Within DFT (r2SCAN), triclinic PdInF6 (P-1) (uniaxial strain ε = +1.2% along [100]) is found to have a theoretical bandgap energy of 0.00 eV.
monoclinic Ba4Sn2SO7 (C2/m) was studied in r2SCAN+rVV10, where its average volume per atom equals 18.0 Å^3/atom.
Within hybrid DFT (HSE06), CrSn2TaO8 (Immm) is found to have an average volume per atom of 11.4 Å^3/atom.
In5GaAlN7 (R3m) was studied in DFT (r2SCAN), where its theoretical bandgap energy equals 1.06 eV.